{"compound": "tetragonal In2TlZr3", "space_group": "P4/mmm", "method": "r²SCAN", "nearest neighbours (Zr–In) [Å]": 3.12, "nearest neighbours (Tl–Tl) [Å]": 3.17}
{"compound": "monoclinic InAg", "space_group": "C2/m", "method": "r²SCAN", "nearest neighbours (Ag–In) [Å]": 2.90}
{"compound": "Y2Cu3AuAl4", "space_group": "P-4m2", "method": "r²SCAN", "mean Bader basin volume (Y) [Å³]": 16.1, "mean Bader basin volume (Cu) [Å³]": 23.8, "mean Bader basin volume (Au) [Å³]": 29.3, "mean Bader basin volume (Al) [Å³]": 10.8}
{"compound": "monoclinic SnCl4·3H2O", "space_group": "P21/c", "method": "r2SCAN+rVV10", "mean Bader charge (Sn) [e]": 2.30, "mean Bader charge (O) [e]": -1.24, "mean Bader charge (H) [e]": 0.64, "mean Bader charge (Cl) [e]": -0.60}
{"compound": "hexagonal VNbB4", "space_group": "P6/mmm", "method": "r²SCAN", "plasma frequency [eV]": 6.53, "rms Fermi velocity [×10⁵ m/s]": 6.18, "resistivity times mean free path [×10⁻¹⁶ Ω m²]": 7.36, "lowest plasma frequency [eV]": 6.42, "highest plasma frequency [eV]": 6.58, "resistivity times mean free path along best axis [×10⁻¹⁶ Ω m²]": 7.22}
{"compound": "orthorhombic CuIr2La2Si3", "space_group": "Amm2", "method": "r²SCAN", "resistivity times mean free path along worst axis [×10⁻¹⁶ Ω m²]": 29.7}
{"compound": "Ba2In4Ga3Bi", "space_group": "P-4m2", "method": "r²SCAN", "field gradient Vzz (Ba) [×10²¹ V/m²]": -1.78, "field gradient's asymmetry (Ba)": 0.86, "quadrupole coupling size (Ba) [MHz]": 10.2, "highest NQR line (Ba) [MHz]": 5.69, "field gradient Vzz (Bi) [×10²¹ V/m²]": -38.3, "field gradient's asymmetry (Bi)": 0.00}
{"compound": "orthorhombic Ni6CoCr2", "space_group": "Fmmm", "method": "r²SCAN", "resistivity times mean free path along worst axis [×10⁻¹⁶ Ω m²]": 12.5, "spin polarisation of current [%]": 38}
{"compound": "C8H16CuN6O7", "space_group": "P-1", "method": "r2SCAN+rVV10", "nearest neighbours (O–H) [Å]": 0.97, "nearest neighbours (N–H) [Å]": 1.02, "nearest neighbours (C–H) [Å]": 1.08, "nearest neighbours (C–O) [Å]": 1.23, "nearest neighbours (C–N) [Å]": 1.34, "nearest neighbours (Cu–N) [Å]": 1.96}
{"compound": "rhombohedral VHSe2", "space_group": "R3m", "method": "r2SCAN+rVV10", "electron mass (in the ab plane) [m_e]": 0.92, "electron mass (along c) [m_e]": 1.1}
{"compound": "C14H15NO3S", "space_group": "P21", "method": "r2SCAN+rVV10 shifted to the HSE06 gap", "refractive index at long wavelengths": 1.74, "electronic permittivity": 3.03, "refractive index at 589 nm": 1.79, "birefringence at long wavelengths": 0.067, "birefringence at 589 nm": 0.078, "Abbe number": 22}
{"compound": "SrLa2Pd", "space_group": "Cmcm", "method": "r²SCAN", "resistivity times mean free path along worst axis [×10⁻¹⁶ Ω m²]": 42.5, "spin polarisation of current [%]": 12}